At the G₀W₀@HSE06 with spin-orbit coupling level, SrSn2 (P-3m1) (start: HSE06) shows a classification margin from one-shot GW of 0.72 eV, an E_inv (G0W0, negative for inverted bands) of -1.03 eV and a lasting inversion energy E_inv at the G_0W_0 level of -0.72 eV. According to G₀W₀@HSE06 with spin-orbit coupling, Bi2Te3 (R-3m) (start: HSE06) has a classification margin from one-shot GW of 0.56 eV, an E_inv (G0W0, negative for inverted bands) of -0.56 eV and a lasting inversion energy E_inv at the G_0W_0 level of -0.56 eV. According to G0W0's levels and their symmetry (from r²SCAN, with HSE06's spin-orbit coupling), GaBi (Pnnm) (start: r²SCAN) has a classification margin from one-shot GW of 0.45 eV and an E_inv (G0W0, negative for inverted bands) of -0.45 eV. At the G₀W₀@HSE06 with spin-orbit coupling level, MgIn2Sb2 (R-3m) (start: HSE06) shows a classification margin from one-shot GW of 0.25 eV, an E_inv (G0W0, negative for inverted bands) of 0.25 eV and a lasting inversion energy E_inv at the G_0W_0 level of 0.25 eV. According to G0W0's levels and their symmetry (from r²SCAN, with HSE06's spin-orbit coupling), NaLaAu2As2 (Pnnm) (start: r²SCAN) has a classification margin from one-shot GW of 0.75 eV and an E_inv (G0W0, negative for inverted bands) of -0.99 eV. At the G0W0's levels and their symmetry (from r²SCAN, with HSE06's spin-orbit coupling) level, CaSn3Te4 (Pm-3m) (start: r²SCAN) shows a classification margin from one-shot GW of 0.17 eV and an E_inv (G0W0, negative for inverted bands) of 0.17 eV. At the G₀W₀@HSE06 with spin-orbit coupling level, half-Heusler HfIrBi (F-43m) (start: HSE06) shows a classification margin from one-shot GW of 0.62 eV, an E_inv (G0W0, negative for inverted bands) of -0.62 eV and a lasting inversion energy E_inv at the G_0W_0 level of -0.62 eV. At the G₀W₀@HSE06 with spin-orbit coupling level, SrSn2Sb2As4 (P-3m1) (start: HSE06) shows a classification margin from one-shot GW of 0.12 eV, an E_inv (G0W0, negative for inverted bands) of -0.75 eV and a lasting inversion energy E_inv at the G_0W_0 level of -0.12 eV.